When the band of the bend of CH bonded to two C and Hf (mixed with the C-C stretch of CH bonded to two C and Hf; the 3rd highest in wavenumber of 6 such; 2 modes per cell) at the reacting site before the step O-H* + (O)2Hf(C5H5)(NMe2)* → (O)3Hf(C5H5)* + HNMe2 (earlier: HfCp(NMe2)3 binds at O-H and loses NMe2 as HNMe2, then the grafted group loses NMe2 as HNMe2 to another O-H) on amorphous SiO2 with 4.1 OH per nm² (1.5 nm² cell) is calculated with r2SCAN+rVV10 (remark: not checked against measurements; one small patch, and a learned potential made the glass), the IR intensity per cell with the field normal to the surface is 0.8 km/mol. When the band of the antisymmetric N-H stretch of hydrogen-bonded NH2 bonded to Hf and Si (one mode per cell) at the reacting site before the step N-H* + N-HfCl3* → (N)2HfCl2* + HCl (earlier: HfCl4 binds at N-H and loses Cl as HCl) on (0001) face of beta-Si3N4 carrying 6.0 NH2 sites and 6.0 NH sites per nm² (1.5 nm² cell) is calculated with PBEsol (remark: not checked against measurements), the IR intensity per cell with the field normal to the surface is 41 km/mol.